1. AgI (I-4m2), neutral point defect Li_i, under +3% of biaxial strain in the (001) plane, 32-atom cell: DFT-PBE largest displacement of a host atom 2.761 Å
2. Ir3Te4Se4 (P-1), neutral point defect Se_i, 33-atom cell: DFT-PBEsol largest displacement of a host atom 0.308 Å
3. TiTaSi4 (F222), neutral point defect Va_Ti, 48-atom cell: DFT-r2SCAN largest displacement of a host atom 0.149 Å
4. ordered Zr0.6Ti0.4N (R-3m), neutral point defect N_i, 40-atom cell: DFT-PBE largest displacement of a host atom 0.666 Å
5. Cu2AlGaO4 (P-3m1), neutral point defect O_i, 32-atom cell: DFT-PBEsol largest displacement of a host atom 0.182 Å
6. Sc2InN3 (P-3m1), neutral point defect F_i, 36-atom cell: DFT-PBEsol largest displacement of a host atom 0.542 Å
7. rock-salt TaC (Fm-3m), neutral point defect O_i, 32-atom cell: DFT-PBEsol largest displacement of a host atom 0.325 Å
8. AgCuGa2O4 (P-6m2), neutral point defect Ga_i, 32-atom cell: DFT-PBEsol largest displacement of a host atom 1.838 Å
9. Cd2SnS3 (P-3m1), neutral point defect Ar_i, 24-atom cell: DFT-r2SCAN largest displacement of a host atom 2.203 Å
10. rock-salt InN (Fm-3m), neutral point defect B_i, 32-atom cell: DFT-PBE largest displacement of a host atom 0.727 Å
11. Si4CGe3 (Cm), neutral point defect Cu_i, 32-atom cell: DFT-r2SCAN largest displacement of a host atom 1.398 Å
12. InGaMgO4 (R3m), neutral point defect O_i, 28-atom cell: DFT-PBEsol largest displacement of a host atom 0.817 Å
13. W3MoS7Se (P3m1), neutral point defect Se_i, 48-atom cell: PBE+D3(BJ) largest displacement of a host atom 1.490 Å
14. ordered Ge0.8Si0.2 (C2/m), neutral point defect Si_i, 30-atom cell: DFT-PBE largest displacement of a host atom 0.313 Å
15. Rh (Fm-3m), neutral O interstitial, 27-atom cell: DFT-PBE largest displacement of a host atom 0.228 Å
16. GeSi2 (Imm2), neutral point defect H_i, 30-atom cell: DFT-r2SCAN largest displacement of a host atom 0.457 Å
17. Au, neutral point defect Au_i, 27-atom cell: DFT-PBE largest displacement of a host atom 0.417 Å
18. rutile SnO2, neutral point defect O_i, under +3% of biaxial strain in the (001) plane, 24-atom cell: DFT-PBE largest displacement of a host atom 0.728 Å
19. Na2Li4CdCl8 (I4/mmm), neutral point defect F_i, 30-atom cell: DFT-PBE largest displacement of a host atom 0.761 Å
20. ordered Ge1.5Si1.5N4 (R3), neutral point defect Ge_i, 28-atom cell: DFT-PBEsol largest displacement of a host atom 1.343 Å
21. Ta2WMoP4 (Amm2), neutral point defect C_i, 24-atom cell: DFT-r2SCAN largest displacement of a host atom 0.143 Å
22. CaZrO3 (P3m1), neutral point defect O_i, under +2% of biaxial strain in the (0001) plane (on the ordered crystal's own axes), 30-atom cell: DFT (LDA) largest displacement of a host atom 0.544 Å
23. TiCoNiSi6 (P3m1), neutral point defect H_i, 36-atom cell: DFT-PBE largest displacement of a host atom 0.092 Å
24. thortveitite (Sc2Si2O7) (C2/m), neutral O vacancy (site 3 of 3), 33-atom cell: DFT-PBE largest displacement of a host atom 0.216 Å